DFT results

At the HSE12s level, the (10-11) face of WPd4 [R-3m] (9.5 Å film) shows a density of states within about 0.2 eV of the Fermi level of 0.875 states/eV per atom.